First-principles data

Formula & System & Method & Remark & Reacting Mo-F distance at the transition state (shortest of 3) [Å] & Reacting Mo-F distance at the transition state (longest of 3) [Å] & Reacting Mo-Mo distance at the transition state [Å] \\
\hline
clean molybdenum (110) surface & reaction MoF6 → MoF4* + F* + F* at a full inhibitor layer of (dimethylamino)trimethylsilane (bound by SiMe3(NMe2) → SiC5H14N* + ½ H2; 2.0 per nm²), 1.54 nm² of surface per supercell & r2SCAN+rVV10 & other bonds change too; the inhibitors move aside, over an unknown barrier & 2.15 & 2.57 & 2.80 \\